- AlH(dmap) adsorbed on Cu(111), dmap: 1-dimethylamino-2-propoxide: rev-vdW-DF2 net atoms-in-molecules (AIM) charge of the adsorbate 0.63 e, ΔΦ (after minus before adsorption) at one adsorbate per 0.9 nm² -1.64 eV, highest unscaled harmonic adsorbate frequency ω_max 3033 cm⁻¹